First-principles data

Task: estimate the HSE result for rutile CoF2.
Answer: calculated band gap Eg 5.03 eV

Q: What does r²SCAN give for Ti4VMoC3N3 [P63mc, hexagonal]?
A: The V/N is 9.6 Å^3/atom.

Q: What does r²SCAN give for Y6Co13Cu5 [Amm2] (remark: the magnetic order is undecided)?
A: The magnetic moment per atom is 0.66 μB/atom.

Task: estimate the r²SCAN+U result for NiPtGeO5 [P21/c] (remark: the magnetic order is undecided).
Answer: largest local moment 1.66 μ_B, Js 0.29 T and magnetic energy difference ΔE = E_other − EFM (lowest-energy other order) 0.0 meV per magnetic atom